DFT results

Compound  Case  Functional  Remark  Result
subsurface N interstitial in Ta(110)  most stable subsurface site within 2.15 Å of the surface, 1.6 N per nm²  rev-vdW-DF2  this method missed its lab check on pure metals  absorption energy (N taken from gaseous NH3 minus 3/2 H2, negative if exothermic) -1.51 eV; energy relative to N on the surface 0.60 eV
subsurface interstitial S under the Ni/Si-terminated NiSi(111) surface  axes b < a < c, 1.3 S atoms/nm², most stable site up to 2.15 Å deep  RPBE on rescaled rev-vdW-DF2 geometries  the same calculation in rev-vdW-DF2 missed its lab check on pure metals; a whole plane shifted sideways, so it may depend on the slab's size; metastable, as a structure with a displaced host atom lies over 1 eV lower  absorption energy (S taken from gaseous H2S minus H2, negative if exothermic) 3.34 eV; energy relative to S on the surface 4.26 eV